Calculated properties

amorphous In-Ga-Zn oxide (In:Ga:Zn = 1:1:2), O atom (bonded to 2 Ga and 1 Zn; 2.65 Å from the defect) at interstitial H (charge +1; as a hydroxyl; nearest metals Ga at 2.4 Å, Zn at 2.6 Å, Zn at 2.8 Å, Ga at 2.8 Å and In at 3.0 Å) by LAK on r2SCAN geometries (remark: such values missed their lab check; a learned potential made the glass) => ¹⁷O quadrupole coupling C_Q (eQV_zz/h) 5.42 MHz
gas-phase reaction SiF(CH3)3 → SiF(CH2)(CH3) + CH4 by CCSD(T)//PBE0-D3(BJ) (remark: the same calculation in ωB97M-V missed its lab check on main-group barriers) => activation enthalpy at 298 K (one step) 373.3 kJ/mol
a-SiO2 (4.1 OH/nm²), reaction O-H* + Mo(cht)(CO)3 → O-Mo(CO)3(cht·H)* (Mo(cht)(CO)3 = tricarbonyl(cycloheptatriene)molybdenum), 1.45 nm² cell, gas at 10 Pa by transition-state theory on optB88-vdW//r2SCAN+rVV10 (remark: r2SCAN+rVV10 missed its lab check on sticking probabilities; a lower path may exist; one patch of a glass that a learned potential made; the product can fall back, so it assumes a further step that takes 1 s; the slab has a lower form) => lg(r_net / s⁻¹) per site, competing pathways excluded, T = 150 °C 0.0, lg(r_net / s⁻¹) per site, competing pathways excluded, T = 250 °C -2.3, lg(r_net / s⁻¹) per site, competing pathways excluded, T = 350 °C -4.2, lg(r_net / s⁻¹) per site, competing pathways excluded, T = 450 °C -5.6
the second intermediate in the aqueous cleavage of the B-O bond of B(OH)2-OB(OH)2 (a cluster model of B2O3) by acid hydrolysis with H3O⁺, 3 further explicit waters, etchant at 1 mol/L, associative path; at this point: adduct by B3LYP-D4/C-PCM => B–O distance to the leaving group 1.563 angstrom
β-Ga2O3:Hf (C2/m, [Hf] = 6.3×10²⁰ cm⁻³, on 1.67% of Ga sites), periodic array of neutral dopants, site beside 6 O, at the undoped r2SCAN lattice, no spin-orbit coupling by LAK on r2SCAN geometries (remark: not checked against measurements) => VBM shift upon doping, with host-core alignment -0.028 eV, Bloch character retained by the valence band edge 98 %, percentage contribution of hafnium to the valence band maximum (VBM) 0.0 %, dopant-induced CB edge shift (host-core reference) 0.020 eV, spectral weight P_Km(k) of the conduction band edge state 99 %, Hf share of the CB edge 0.4 %
α-Al2O3, Cl(i) by r2SCAN (remark: this charge state isn't settled) => shortest Cl–O bond length, q = +5 1.51 angstrom
gaseous ZrBr4, 10 Pa in 100 Pa of N2 by unimolecular rate theory on ωB97M(2)//PBE0-D3(BJ) (remark: the same calculation in ωB97M-V missed its lab check on main-group rates) => log k upper limit (base 10, k in s⁻¹) for total one-step unimolecular decomposition at 100 °C -39.5, log k upper limit (base 10, k in s⁻¹) for total one-step unimolecular decomposition at 200 °C -27.6, log k upper limit (base 10, k in s⁻¹) for total one-step unimolecular decomposition at 300 °C -20.1, log k upper limit (base 10, k in s⁻¹) for total one-step unimolecular decomposition at 400 °C -15.0
gas-phase dissociation BBr3(OMe2) → BBr2(OMe2) + Br by r2SCAN-D4//ωB97X-D3(BJ) (remark: not checked against measurements) => 0 K bond dissociation energy 3.90 eV
a free-standing (001) film of 4 cation layers cut from polar orthorhombic (Pca21) HfO2, polar axis c, with 1 × (OH⁻ added on the positive face and H⁺ added on the negative face) per 26 Å² cell by r2SCAN+rVV10 (remark: not checked against measurements; sensitive to the arrangement of H) => vacuum level difference between the polar faces (positive minus negative) -0.03 eV
rhombohedral Bi2Te3 in R-3m, Cl(Te), on the 3a site with 6 Bi neighbours at a mean 3.27 Å, with the pure elements as reservoirs by r2SCAN+rVV10 with HSE06 band edges (remark: not checked against measurements) => defect formation enthalpy with the Fermi energy at midgap -1.16 eV, thermodynamically stable charge state at E_F = E_VBM + E_g/2 1 e
trivalent silicon defect bonded to three oxygen atoms near the SiO2/Si(001) interface in model 2, 2.6 Å into the amorphous SiO2 from interface 1, total charge 0, reaction: Si-H + NH3 → Si-NH2 + H2 by r2SCAN+rVV10 + transition-state theory with a kT/h prefactor (remark: one path at one site in one model; not checked against measurements) => log10 of the zero-point-energy-corrected forward reaction frequency in Hz (s⁻¹) at 125 °C -12.3, log10 of the zero-point-energy-corrected forward reaction frequency in Hz (s⁻¹) at 400 °C -1.8, log10 of the reverse-reaction rate per second with zero-point vibrational energy correction, 125 °C -17.7, log10 of the reverse-reaction rate per second with zero-point vibrational energy correction, 400 °C -4.9
H-free amorphous silicon oxycarbide with 9 at.% C (Si42C10O64 model), reaction Si-O + HCl → Si-Cl + H-O of one molecule with one Si-O bond, at one 1.67 Å bond picked as typical, with the attacked Si bonded to 3 O and 1 C, and the leaving O to 2 Si at an angle of 131° to the bond by r2SCAN on r2SCAN+rVV10 geometries (remark: not checked against measurements; the glass is a bond-switching model) => energy of the pre-reaction complex relative to the gas-phase molecule and the bare glass -0.31 eV
a free-standing (100) film of 6 cation layers cut from antipolar orthorhombic (Pbca) Hf0.5Zr0.5O2, indexed on a 10.0 × 5.2 × 5.1 Å cell, Hf and Zr in alternate planes, with 3 H2O taken up on each face per 27 Å² cell by r2SCAN on r2SCAN+rVV10 geometries (remark: the same calculation in r2SCAN+rVV10 missed its lab check) => surface energy γ (mean of both faces, relative to the crystal and free H2O at 0 K) -0.48 J/m^2, binding energy per adsorbed H2O relative to the pristine film (negative for favorable binding) -1.360 eV
attack by two HF(aq) on the SiN_x model cluster Si(NH2)2F-NHSiH3 with rupture of the Si–N bond, 3 further explicit waters, etchant at 1 mol/L, its parts already together, associative path by PBE0-D3(BJ)/SMD//B3LYP-D4 (remark: this method missed its lab check) => Gibbs energy change ΔG for forming the prereaction complex from the separated reactants at 25 °C -1.8 kJ/mol, relative Gibbs energy of TS1 (Si-F bond forming and H transfer, 25 °C, separated reactants taken as zero) 14.5 kJ/mol, ΔG for forming the first intermediate, an adduct, from the separate reactants at 25 °C -40.7 kJ/mol, ΔG(separated reactants → TS2) at 25 °C (H transfer) -38.1 kJ/mol, ΔG of the second intermediate vs. separated reactants (adduct, 25 °C) -56.2 kJ/mol, G(INT3, adduct) − G(separated reactants) at 25 °C -105.9 kJ/mol
one Au atom on free-standing pristine monolayer 1T-HfS2, at the transition state for passing through by r2SCAN+rVV10 => out-of-plane distance from the centre plane of the sheet 0.04 angstrom, net Bader charge of Au -0.14 e, minimum Au–S distance 2.34 angstrom, minimum Au–Hf distance 2.59 angstrom, deformation energy of the sheet 3.57 eV
dissociation of adsorbed Hf(NH2)Cl into adsorbed Hf(NH2) and Cl on the Hf/N-terminated HfN(100) surface by rev-vdW-DF2 (remark: the program warned about an electronic state) => length of the breaking Hf-Cl bond in the transition state 3.84 angstrom, magnitude of the imaginary vibrational wavenumber at the saddle point, slab kept rigid 58 1/cm, Bader charge on the adsorbate in the transition state (net) -0.61 e, ZPE correction to the forward barrier -0.01 eV